First-principles data

Q: What does PBEsol ΔSCF on r2SCAN+rVV10 geometries give for a surface Al atom (bonded to 5 O; 1.5 Å below the adsorbate-free surface's top heavy atom) beside intact adsorbed dicobalt hexacarbonyl tert-butylacetylene on clean α-Al2O3(0001) slab (coverage 0.73 per nm²) (remark: its lab check passed, but had no case like this; a bond of the surface opens)?
A: The Al 2p3/2 BE shift from the substrate signal is 0.09 eV.